Calculated properties

According to MS1, Al4As2PSb (I-4, tetragonal) has a theoretical VBM–CBM gap of 1.53 eV.
According to TASK, MgSSeZn (R3m, rhombohedral) (ε_biax = -1.5% in the (10-10) plane) has a theoretical VBM–CBM gap of 3.19 eV.
At the PBE0 level, B2NP (P-4m2, tetragonal) (at 6 GPa) shows a theoretical VBM–CBM gap of 2.07 eV.
According to PBEsol, BaNiP2V (I-4m2, tetragonal) has a theoretical VBM–CBM gap of 0.00 eV.
According to HSE06, MoN3NbZr (P3m1, trigonal) has a theoretical VBM–CBM gap of 0.00 eV.
According to HSEsol, BaGa2Pt3 (P6/mmm, hexagonal) has a theoretical VBM–CBM gap of 0.00 eV.
According to HSE06, I4InLi2Tl (P2/m, monoclinic) has a theoretical VBM–CBM gap of 2.30 eV.
At the PBEsol+DMFT level, Pd2Ta3 (I4/mmm, tetragonal) (ε_biax = -1% in the (001) plane) shows a theoretical VBM–CBM gap of 0.00 eV.